compound, system, functional, remark, result
interstitial Cl in the subsurface of Al/Ni-terminated NiAl(110), "most stable subsurface site at depths of 2.15 to 4.3 Å, 1.4 Cl per nm²", rev-vdW-DF2, -, "wavenumber ν̃ of the lowest of three localised chlorine vibrations in a static lattice 198 1/cm; Cl local vibrational mode (LVM) frequency, middle of three, host frozen 322 1/cm; Cl vib. freq. (fixed host, max. of 3 modes) 384 1/cm"
O-site Cl dopant in a-InGaZnO4, "charge -1, as a chloride ion, with two electrons trapped near it, with Cl bonded to Ga at 2.41 Å, Ga at 2.43 Å, In at 2.61 Å", r²SCAN, a learned potential made the glass, "highest defect-mode frequency in the harmonic, fixed-host approximation 256 1/cm; net atomic charge of that Cl from Bader analysis -0.65 e"
substitutional N at the O site in a-InGaZnO with In:Ga:Zn = 1:4:1, "at an O site with original Ga–O bond lengths of 1.88, 1.89 and 2.00 Å, EF at the CBM, referenced to ½N2 and ½O2", HSE06, "a learned potential made the glass; not checked against measurements, and a related check on crystals missed; a single hole may be bound too weakly; one site in one model; may include the glass's own relaxation", formation energy in charge state 0 5.00 eV
amorphous SiO2 with 4.1 OH per nm², "cell's unreacted O-H bonds (4, held in place) around the step O-H* + SiH2I2 → O-SiH2I* + HI, 1.5 nm² cell", PBEsol Born charges, "not checked against measurements; one small patch, and a learned potential made the glass; rough, from few k-points", total IR intensity of their stretching modes before the reaction step (electric field normal to the surface) 34 km/mol
"amorphous mixed oxide of indium, gallium and zinc in the atomic proportions 3:1:1", "In atom (bonded to 6 O; 3.34 Å from the defect) at interstitial H (charge +1; as a hydroxyl; nearest metals In at 2.4 Å, In at 2.5 Å, In at 2.6 Å, Ga at 3.1 Å and In at 3.1 Å)", HSE06 on r2SCAN geometries, "such values missed their lab check, which had only other elements; a learned potential made the glass", nuclear quadrupole interaction constant C_Q(¹¹⁵In) 212 MHz
the gas-phase dissociative electron attachment e⁻ + MoClBr4 → MoClBr3 + Br⁻, -, ωB97M-V//ωB97X-D3(BJ), not checked against measurements, thermochemical threshold Eth(0 K) -2.26 eV
gaseous Si(OMe)3(O2CH)⁻, "doublet, anion of: (formato)trimethoxysilane", ωB97X-D3(BJ), the ion is at best metastable, max Hirshfeld ρ_spin(OMe) over individual ligands 0.01; Hirshfeld spin population on the formato ligand 0.94
Ge-Ge bond cleavage by F⁻ in the germanium cluster model GeH2F-GeH3 in water, "explicit solvation by 3 extra waters, 1 molar etchant, direct channel, not via an adduct", PBE0-D3(BJ)/SMD//B3LYP-D4, this method missed its lab check; ωB97M-V's barriers for Ge and SiGe are far above those from measured etch rates, largest free energy barrier at 25 °C measured from the reactants or any preceding minimum 130.7 kJ mol⁻¹; log10 of the Eyring rate constant per bond (s⁻¹) at 25 °C and 1 M etchant -10.1